Simulation summary

PBE0-D3(BJ)//ωB97X-D3(BJ) gives the gas-phase dissociative ionization e⁻ + SiH2Ph → SiHPh + H⁺ + 2 e⁻ (remark: not checked against measurements) a thermochemical threshold energy at 0 K of 16.51 eV.
B2GP-PLYP-D3(BJ)//ωB97X-D3(BJ) gives the gas-phase ion-pair formation e⁻ + SiHClBrI → SiHBrI⁺ + Cl⁻ + e⁻ (remark: not checked against measurements) a thermochemical threshold energy at 0 K of 8.40 eV.
B2GP-PLYP-D3(BJ)//ωB97X-D3(BJ) gives the dissociative attachment of a free electron to Zr(O)H$_{2}$ (gas phase, products ZrH$_{2}$⁻ and O) (remark: not checked against measurements; spin-contaminated) a thermochemical threshold energy at 0 K of 7.47 eV.
r2SCAN-D4//ωB97X-D3(BJ) predicts that the gas-phase dissociative electron attachment e⁻ + GeMeI2 → GeI2⁻ + CH3 (remark: not checked against measurements) has a thermochemical threshold energy at 0 K of -0.56 eV.
r2SCAN-D4//ωB97X-D3(BJ) gives the gas-phase dissociative ionization e⁻ + cyclohexanone → C6H9O (SMILES O=C1[CH]CCCC1) + H⁺ + 2 e⁻ a thermochemical threshold energy at 0 K of 17.19 eV.
r2SCAN-D4//ωB97X-D3(BJ) gives the gas-phase dissociative electron attachment e⁻ + GaCl3(SMe2) → GaCl2(SMe2) + Cl⁻ (remark: not checked against measurements) a thermochemical threshold energy at 0 K of 0.76 eV.
r2SCAN-D4//ωB97X-D3(BJ) gives Cl-atom loss on electron ionization of gaseous IrCl(CO) (products: Ir(CO)⁺ + Cl + 2 e⁻) (remark: not checked against measurements) a thermochemical threshold energy at 0 K of 12.25 eV.
CCSD(T)//ωB97X-D3(BJ) gives the appearance of Br⁺ from gaseous CF$_{2}$Br under electron impact (co-products: CF$_{2}$ + 2 e⁻) (remark: not checked against measurements) a thermochemical threshold energy at 0 K of 12.98 eV.
r2SCAN-D4//ωB97X-D3(BJ) gives the gas-phase ion-pair formation e⁻ + GaMe2(NiPr2) → GaMe(NiPr2)⁺ + CH3⁻ + e⁻ (remark: not checked against measurements) a thermochemical threshold energy at 0 K of 8.61 eV.
B2GP-PLYP-D3(BJ)//ωB97X-D3(BJ) predicts that the gas-phase dissociative ionization e⁻ + HfCp2H2 → HfCpH2 + Cp⁺ + 2 e⁻ (remark: not checked against measurements) has a thermochemical threshold energy at 0 K of 13.27 eV.
B2GP-PLYP-D3(BJ)//ωB97X-D3(BJ) predicts that the gas-phase dissociative ionization e⁻ + SiCl2(NH3) → SiCl2⁺ + NH3 + 2 e⁻ (remark: not checked against measurements) has a thermochemical threshold energy at 0 K of 10.36 eV.
ωB97M-V//ωB97X-D3(BJ) predicts that the gas-phase ion-pair formation e⁻ + WEtCl5 → WEtCl4⁺ + Cl⁻ + e⁻ (remark: not checked against measurements) has a thermochemical threshold energy at 0 K of 6.40 eV.
PBE0-D3(BJ)//ωB97X-D3(BJ) gives the gas-phase dissociative electron attachment e⁻ + Hthd → (CH3)2CC(OH)CHC(O)C(CH3)3⁻ + CH3 (parent molecule: 2,2,6,6-tetramethyl-3,5-heptanedione (enol)) (remark: not checked against measurements) a thermochemical threshold energy at 0 K of 1.19 eV.
ωB97M-V//ωB97X-D3(BJ) gives the dissociative attachment of a free electron to SiH$_{2}$I$_{2}$ (gas phase, products SiHI$_{2}$⁻ and H) (remark: not checked against measurements) a thermochemical threshold energy at 0 K of 0.82 eV.
PBE0-D3(BJ)//ωB97X-D3(BJ) gives the gas-phase ion-pair formation e⁻ + RhF(NH2) → Rh(NH2)⁺ + F⁻ + e⁻ (remark: not checked against measurements; a ground state's spin is unsure) a thermochemical threshold energy at 0 K of 8.40 eV.
ωB97M-V//ωB97X-D3(BJ) gives the ion-pair process e⁻ + Mn(CO)$_{2}$ → [Mn(CO)]⁻ + [CO]⁺ + e⁻ (gas phase) (remark: not checked against measurements; spin-contaminated) a thermochemical threshold energy at 0 K of 14.07 eV.